amorphous indium magnesium zinc oxide (In:Mg:Zn = 3:1:2 in atomic ratio) with interstitial hydrogen (site-averaged value) was studied in HISS (remark: a learned potential made the glass; not checked against measurements; leaves out levels buried in the valence band, so may be too shallow; some of its traps are shallow in r2SCAN, and may ionise in a larger cell), where its filled defect level E_d − E_CBM (Kohn-Sham), charge -1, as a hydroxyl beside two trapped electrons equals -1.27 eV.